Computed values

Within r2SCAN+rVV10, a silver self-interstitial in AgAuAs2Te2 [Cc, monoclinic] is found to have a volume change on inserting one Ag atom of 11.8 Å3 and a change in total magnetization of the cell upon insertion of one Ag atom of 0.00 μ_B.